Computed values

We ran a mean-field microkinetic model on r²SCAN+rVV10//rev-vdW-DF2 (worse than guessing on published processes) on thermal ALD of HfSi on Si-terminated HfSi(210) (axes b < c < a) from Hf(N(CH3)2)3Cp, then SiH3Cl (doses: 10 Pa for 2 s then 100 Pa for 10 s, with 5 s purges) (remark: this model missed its lab check; the model has no sink for the precursor's carbon, so any that stays limits growth; no growth of HfSi, with solid SiC favoured; that may be false, as this functional puts deposition too far uphill) and found that its net Hf atom uptake per ALD cycle at 400 °C is 0.00 atoms/nm² and its net Si atom uptake per ALD cycle at 400 °C is 0.00 atoms/nm².